Calculated properties

Formula	Symmetry	Case	Functional	Remark	Voronoi spin population of the atom [electrons]
diamond cubic silicon	Fd-3m, No. 227	Zn substitutional, charge 0, spin 1, about C3v symmetry, nucleus: Si with 4 Si at 2.33 to 2.36 Å, 3.95 Å from the atom with the most spin, mean of 3 alike	r2SCAN on HSE06 geometries	the ground state is unsure; sensitive to the k-mesh	0.009